Computed values

| compound | space group | case | theory | remark | result |
|---|---|---|---|---|---|
| LaPt<sub>2</sub>Si<sub>2</sub> | Fmmm, orthorhombic | - | DFT-PBEsol | - | mean atomic volume 17.9 A^3/atom |
| SnClBr | Pnma | neutral Cl interstitial, 24-atom cell | DD-r²SCANH | doubtful | calculated largest gap near E<sub>F</sub> 1.656 eV; total magnetization of the cell 0.000 μ_B; largest local spin magnetic moment μ<sub>spin</sub> 0.000 μ_B |
| LaSc<sub>2</sub>Al<sub>3</sub> | P4/mmm, tetragonal | - | DFT-PBEsol | - | DOS within ~0.2 eV of E<sub>F</sub> 0.511 states/eV per atom; modulus of rigidity (Hill average) 39.02 GPa; polycrystalline Young's modulus (Hill) 98.60 GPa; C11 84.37 GPa; C12 59.76 GPa; C13 60.19 GPa |
| Ba3Rh | Cmcm | - | SOGGA | - | DOS within ~0.2 eV of E<sub>F</sub> 0.930 states/eV per atom |
| Ta<sub>8</sub>Ru | I4/mmm, tetragonal | (110) face, slab thickness = 13.8 Å | DFT-PBEsol | - | surface energy σ 2.79 J m-2 |
| AuAlS2 | P2/c | (010) surface, 10.6 Å film | mTASK | - | E<sub>vac</sub> − E<sub>VBM</sub> 5.29 eV |
| BaLaNi<sub>2</sub>As<sub>2</sub> | P-3m1, trigonal | - | MACE-MPA-0 (machine-learned potential) | - | softest optical mode frequency at q = 0 (negative if unstable) 69.95 1/cm |
| AgCu<sub>3</sub>Au<sub>4</sub>Sn<sub>4</sub> | C2/m, monoclinic | - | DFT-PBEsol | - | bulk elastic modulus 107 GPa |